## AgGa3As2Te2 (P-4m2, No. 115), fixed AgAl3As2Te2 cell
HSE06 results
computed band gap: 0.7 eV

## MgCd3S2Se2 (R3m, No. 160)
AM05 results
volume: 26 Å³ per atom

## BaSe3 (P-421m), +3.6% uniaxial strain along [100]
PBEsol results
energy relative to the unstrained cell: 3.671 meV/atom
uniaxial stress, positive in tension: 1.196 GPa

## HgHCl (P1)
HSE06+D3(BJ) results
lowest optical phonon at the zone centre (negative if imaginary): 11.23 cm⁻¹

## Gd3RbNa2S6 (C2/m)
r²SCAN results
volume: 25 Å³ per atom

## CGe3 (P-4m2)
PET-OMat-S (machine-learned potential) results
remark: without LO-TO splitting
highest zone-center phonon: 533 cm⁻¹

## MnCo2Sn3 (Cmmm)
PET-OMat-S (machine-learned potential) results
lowest optical phonon at the zone centre (negative if imaginary): 73.60 cm⁻¹

## CuFe2IO6 (R3, No. 146)
r2SCAN+rVV10 results
formation energy: -1.0 eV per atom

## CaZn2WO6 (R3)
PBEsol results
computed smallest direct gap: 3.026 eV

## Sr2CaGaN3 (P4/mmm)
SevenNet-l3i5 (machine-learned potential) results
elastic constant C44: 34.02 GPa
Poisson's ratio (Hill average): 0.307
longitudinal speed of sound in a polycrystal: 4.864 km/s
transverse speed of sound in a polycrystal: 2.567 km/s
elastic Debye temperature: 321.0 K

## MgMn4Sn (F-43m)
MACE-MPA-0 (machine-learned potential) results
remark: without LO-TO splitting
highest zone-center phonon: 228 cm⁻¹

## BaRuZnGe2 (I-4m2, No. 119)
r²SCAN results
resistivity from phonons at 300 K (in the basal plane): 28.81 μΩ cm
resistivity from phonons at 300 K (along c): 186.5 μΩ cm
electron-phonon coupling constant λ: 0.530
electrons' mean free path at 300 K: 4.298 nm

## PtSiS (Pca2_1, No. 29)
PBEsol results
mean electronic relative permittivity: 15.07
long-wavelength refractive index (mean over directions): 3.882

## SnPb3S8 (P422, No. 89)
PBEsol results
volume: 23 Å³ per atom

## β-SeO2 (Pmc2_1, No. 26), (001) in-plane biaxial strain of +1.6%
PET-OMat-S+D3(BJ) (machine-learned potential) results
lowest optical phonon at the zone centre (negative if imaginary): 14.08 cm⁻¹

## MgZn4SSe4 (R3m, No. 160)
r²SCAN results
remark: without LO-TO splitting
highest zone-center phonon: 340 cm⁻¹

## CdTiSO6 (P312, No. 149)
r²SCAN results
remark: doubtful
hole mass (harmonic mean over directions): 2.584 m_e

## K2PBr5 (C2, No. 5)
rMS-RPBEl results
remark: doubtful
hole mass (harmonic mean over directions): 2.080 m_e

## SbGaF6 (R-3, No. 148), fixed SbAlF6 cell
WC results
lowest optical phonon at the zone centre (negative if imaginary): 101.6 cm⁻¹

## Y2PtAg (Fm-3m, No. 225)
LAK results
density of states within about 0.2 eV of the Fermi level: 0.620 states/eV per atom
mean Fermi velocity: 5.684 10⁵ m/s

## TiCr2 (Fd-3m), -3% biaxial strain in the (001) plane
HSE06 results
remark: without LO-TO splitting
highest zone-center phonon: 433 cm⁻¹

## WPt2 (Cmcm, No. 63)
HSE06 results
remark: doubtful: it includes the strain energy of another functional's geometry
formation energy: -0.4 eV per atom

## Cd2Hg2SSeTe2 (Amm2)
PET-OMAD-S (machine-learned potential) results
formation energy: -0.3 eV per atom

## Ca3W2O9 (R-3m)
PBEsol results
formation energy: -2.7 eV per atom